First-principles data

tetragonal Zr5Zn (110) surface (space group No. 123), thickness t = 6.7 Å / r²SCAN / mean nearest-neighbor separation 2.937 Å / film thickness measured between the outermost atomic centers 4.853 Å / shortest interatomic distance 2.788 Å
LuGe2TaO8 (space group I-4), neutral Ge vacancy (site 1 of 2), 24-atom cell, from the pure elements / SevenNet-0+D3(BJ) (machine-learned potential) / defect formation enthalpy ΔH_f 10.64 eV
hexagonal TiAuAl (11-20) surface (space group No. 187), thickness t = 4.3 Å / HSE06 (remark: doubtful) / density of states within about 0.2 eV of the Fermi energy 0.901 states/eV per atom
monoclinic Mg15Rh3Cu2Hg (space group No. 12) / SOGGA / average volume per atom 19.1 Å³ per atom
hexagonal Hf5TiN6 (space group No. 187), Ti_{Hf} (q = 0) (site 1 of 3), 48-site supercell / r2SCAN+SOC / density of states within about 0.4 eV of the Fermi energy 0.258 states/eV per atom
orthorhombic Lu2ZrO5 (001) surface (space group No. 63), thickness t = 10.7 Å / HSE06 / E_surf 1.40 J/m^2
trigonal Al6AsN5 (space group No. 157) / PBEsol / calculated band gap 2.74 eV
tetragonal Pb4GeSe5 (100) surface (space group No. 79), thickness t = 9.5 Å / r²SCAN / E_surf 0.26 J/m^2
rhombohedral RbScIn2Cl6 (space group No. 146) / HSE06 / calculated largest E_g near the Fermi energy 3.875 eV / calculated HOMO-LUMO energy gap ΔE_HL 3.875 eV
cubic TiMn2Sb (space group No. 225), Pb_{Sb}, on 1 of 8 sublattice sites / SOGGA / density of states within about 0.4 eV of the Fermi energy 0.812 states/eV per atom / electron spin polarization in an energy window around E_F -55.30 % / net μ_spin per cell 8.554 Bohr magnetons / maximum site-projected spin moment 0.734 Bohr magnetons
trigonal ZrMo3S5Te3 (space group No. 156), P_{S} (site 4 of 5), on 1 of 20 sublattice sites / rVV10 / density of states within about 0.4 eV of the Fermi energy 0.309 states/eV per atom / net μ_spin per cell 0.000 Bohr magnetons / maximum site-projected spin moment 0.000 Bohr magnetons
trigonal Ca2LaGa6 (space group No. 162), Vac_{Ga} (q = 0), 54-site supercell / LDA / density of states within about 0.4 eV of the Fermi energy 0.525 states/eV per atom